cubic IrFeTi2 (Fm-3m), neutral Ti(Fe), 32-atom supercell, elemental reference states by DFT-r2SCAN → formation energy 0.6 eV